Sm₂Zn(SO₄)₂(TeO₃)₂ [#2] / r²SCAN / density-of-states mass of conduction electrons: 3.6 m_e / conduction-band effective DOS at 300 K: 1.7e+20 cm^-3 / energy separation to the next conduction band: 0.26 eV / hole effective mass mh*: 5.3 m_e / DOS effective mass m*_DOS (holes): 7.4 m_e / Nv at 300 K: 5e+20 cm^-3